1. Ac2N6P2Zr [R-3m, #166]: r2SCAN meta-GGA principal EFG component V_zz at the Ac site 33.2 ×10²¹ V/m², EFG asymmetry parameter η at the Ac site 0.00, principal EFG component V_zz at the Zr site 0.177 ×10²¹ V/m², EFG asymmetry parameter η at the Zr site 0.00, abs(C_Q) for Zr 0.754 MHz, highest nuclear quadrupole resonance frequency of zirconium 0.226 MHz
2. Na3MnCr3Se8 [R-3m]: r2SCAN meta-GGA principal EFG component V_zz at the Na site -0.38 ×10²¹ V/m², EFG asymmetry parameter η at the Na site 0.03, abs(C_Q) for Na 0.967 MHz, highest nuclear quadrupole resonance frequency of sodium 0.484 MHz, principal EFG component V_zz at the Mn site 0.86 ×10²¹ V/m², EFG asymmetry parameter η at the Mn site 0.00
3. Ag4NiO6Te [P-1, #2]: r2SCAN+U principal EFG component V_zz at the Ni site 0.91 ×10²¹ V/m², EFG asymmetry parameter η at the Ni site 0.48, abs(C_Q) for Ni 3.56 MHz, highest nuclear quadrupole resonance frequency of nickel 1.84 MHz, principal EFG component V_zz at the Te site -2.05 ×10²¹ V/m², EFG asymmetry parameter η at the Te site 0.21
4. InIr2SbTa2 [I-42d, #122]: r2SCAN meta-GGA principal EFG component V_zz at the Ta site 6.76 ×10²¹ V/m², EFG asymmetry parameter η at the Ta site 0.96, abs(C_Q) for Ta 519 MHz, highest nuclear quadrupole resonance frequency of tantalum 100 MHz, principal EFG component V_zz at the In site -0.86 ×10²¹ V/m², EFG asymmetry parameter η at the In site 0.00
5. Br3Ca2O2 [C2/m, #12]: r2SCAN+rVV10 principal EFG component V_zz at the Ca site 2.94 ×10²¹ V/m², EFG asymmetry parameter η at the Ca site 0.73, abs(C_Q) for Ca 2.90 MHz, highest nuclear quadrupole resonance frequency of calcium 0.587 MHz, principal EFG component V_zz at the O site 22.1 ×10²¹ V/m², EFG asymmetry parameter η at the O site 0.92
6. IrLaSn5 [P4/mmm, #123]: r2SCAN meta-GGA principal EFG component V_zz at the La site 4.41 ×10²¹ V/m², EFG asymmetry parameter η at the La site 0.00, abs(C_Q) for La 22.0 MHz, highest nuclear quadrupole resonance frequency of lanthanum 4.71 MHz
7. Ba6S2I3Br [C2/m]: r2SCAN+rVV10 principal EFG component V_zz at the S site 0.26 ×10²¹ V/m², EFG asymmetry parameter η at the S site 0.26, abs(C_Q) for S 0.437 MHz, highest nuclear quadrupole resonance frequency of sulfur 0.221 MHz, principal EFG component V_zz at the Br site -0.46 ×10²¹ V/m², EFG asymmetry parameter η at the Br site 0.61
8. GaLaRh [P4/nmm, #129]: r2SCAN meta-GGA principal EFG component V_zz at the Ga site -2.42 ×10²¹ V/m², EFG asymmetry parameter η at the Ga site 0.00, abs(C_Q) for Ga 9.99 MHz, highest nuclear quadrupole resonance frequency of gallium 4.99 MHz
9. YZn [Cmcm]: r2SCAN meta-GGA principal EFG component V_zz at the Y site -1.02 ×10²¹ V/m², EFG asymmetry parameter η at the Y site 0.29, principal EFG component V_zz at the Zn site 6.20 ×10²¹ V/m², EFG asymmetry parameter η at the Zn site 0.02, abs(C_Q) for Zn 18.3 MHz, highest nuclear quadrupole resonance frequency of zinc 5.48 MHz
10. GaMgZnZr [Pmmm, #47]: r2SCAN meta-GGA principal EFG component V_zz at the Mg site 1.54 ×10²¹ V/m², EFG asymmetry parameter η at the Mg site 0.25, abs(C_Q) for Mg 7.43 MHz, highest nuclear quadrupole resonance frequency of magnesium 2.20 MHz, principal EFG component V_zz at the Zr site -3.13 ×10²¹ V/m², EFG asymmetry parameter η at the Zr site 0.49
11. BaBr8In2Th [Pmmm, #47]: r2SCAN+rVV10 principal EFG component V_zz at the Ba site 4.51 ×10²¹ V/m², EFG asymmetry parameter η at the Ba site 0.96, abs(C_Q) for Ba 25.7 MHz, highest nuclear quadrupole resonance frequency of barium 14.7 MHz, principal EFG component V_zz at the In site 2.49 ×10²¹ V/m², EFG asymmetry parameter η at the In site 0.35
12. MgS5Sc4 [I4/m, #87]: r2SCAN meta-GGA principal EFG component V_zz at the Mg site 0.25 ×10²¹ V/m², EFG asymmetry parameter η at the Mg site 0.00, abs(C_Q) for Mg 1.21 MHz, highest nuclear quadrupole resonance frequency of magnesium 0.364 MHz, principal EFG component V_zz at the Sc site 0.17 ×10²¹ V/m², EFG asymmetry parameter η at the Sc site 0.65
13. Cr2CsO8Pd [P-3, #147]: r2SCAN meta-GGA principal EFG component V_zz at the Cs site 4.56 ×10²¹ V/m², EFG asymmetry parameter η at the Cs site 0.04, abs(C_Q) for Cs 0.378 MHz, highest nuclear quadrupole resonance frequency of cesium 0.081 MHz, principal EFG component V_zz at the Cr site 0.93 ×10²¹ V/m², EFG asymmetry parameter η at the Cr site 0.20
14. In3SI7 [P3m1]: r2SCAN+rVV10 principal EFG component V_zz at the In site -3.02 ×10²¹ V/m², EFG asymmetry parameter η at the In site 0.12, abs(C_Q) for In 56.4 MHz, highest nuclear quadrupole resonance frequency of indium 9.38 MHz, principal EFG component V_zz at the S site -6.81 ×10²¹ V/m², EFG asymmetry parameter η at the S site 0.00
15. Cr4MnS8Zn [F-43m, #216]: r2SCAN meta-GGA principal EFG component V_zz at the Zn site 0.00 ×10²¹ V/m², principal EFG component V_zz at the Mn site 0.00 ×10²¹ V/m², principal EFG component V_zz at the Cr site -0.89 ×10²¹ V/m², EFG asymmetry parameter η at the Cr site 0.00, abs(C_Q) for Cr 3.23 MHz, highest nuclear quadrupole resonance frequency of chromium 1.62 MHz
16. CaF6SnV [P-31c, #163]: r2SCAN+U principal EFG component V_zz at the V site 0.47 ×10²¹ V/m², EFG asymmetry parameter η at the V site 0.00, abs(C_Q) for V 0.590 MHz, highest nuclear quadrupole resonance frequency of vanadium 0.126 MHz, principal EFG component V_zz at the F site 4.74 ×10²¹ V/m², EFG asymmetry parameter η at the F site 0.79
17. wülfingite (zinc(II) hydroxide): r2SCAN meta-GGA principal EFG component V_zz at the Zn site -1.91 ×10²¹ V/m², EFG asymmetry parameter η at the Zn site 0.17, abs(C_Q) for Zn 5.62 MHz, highest nuclear quadrupole resonance frequency of zinc 1.68 MHz
18. Dy3PaRb3S8 [R-3m, #166]: r2SCAN+rVV10 principal EFG component V_zz at the Rb site -6.02 ×10²¹ V/m², EFG asymmetry parameter η at the Rb site 0.47, abs(C_Q) for Rb 19.4 MHz, highest nuclear quadrupole resonance frequency of rubidium 10.1 MHz
19. LaPtZn2Ga [Imm2]: r2SCAN meta-GGA principal EFG component V_zz at the La site 10.8 ×10²¹ V/m², EFG asymmetry parameter η at the La site 0.22, abs(C_Q) for La 54.0 MHz, highest nuclear quadrupole resonance frequency of lanthanum 11.5 MHz, principal EFG component V_zz at the Ga site 4.10 ×10²¹ V/m², EFG asymmetry parameter η at the Ga site 0.73
20. Pd12ScTi3 [P4/mmm, #123]: r2SCAN meta-GGA principal EFG component V_zz at the Sc site 0.34 ×10²¹ V/m², EFG asymmetry parameter η at the Sc site 0.00, abs(C_Q) for Sc 1.79 MHz, highest nuclear quadrupole resonance frequency of scandium 0.383 MHz
21. TiVF6 [R-3]: r2SCAN+U principal EFG component V_zz at the Ti site -0.47 ×10²¹ V/m², EFG asymmetry parameter η at the Ti site 0.00, abs(C_Q) for Ti 2.79 MHz, highest nuclear quadrupole resonance frequency of titanium 0.598 MHz, principal EFG component V_zz at the V site 0.149 ×10²¹ V/m², EFG asymmetry parameter η at the V site 0.00
22. Ca2AlTiSi2O9F [P1]: r2SCAN meta-GGA principal EFG component V_zz at the Al site 0.64 ×10²¹ V/m², EFG asymmetry parameter η at the Al site 0.54, abs(C_Q) for Al 2.28 MHz, highest nuclear quadrupole resonance frequency of aluminum 0.650 MHz, principal EFG component V_zz at the Ti site 2.53 ×10²¹ V/m², EFG asymmetry parameter η at the Ti site 0.64
23. La2Mg4FeCu [Amm2]: r2SCAN meta-GGA principal EFG component V_zz at the Fe site 7.52 ×10²¹ V/m², EFG asymmetry parameter η at the Fe site 0.14, principal EFG component V_zz at the Cu site 5.62 ×10²¹ V/m², EFG asymmetry parameter η at the Cu site 0.18, abs(C_Q) for Cu 29.9 MHz, highest nuclear quadrupole resonance frequency of copper 15.0 MHz
24. AgAlMg4 [I422, #97]: r2SCAN meta-GGA principal EFG component V_zz at the Al site -0.63 ×10²¹ V/m², EFG asymmetry parameter η at the Al site 0.00, abs(C_Q) for Al 2.23 MHz, highest nuclear quadrupole resonance frequency of aluminum 0.668 MHz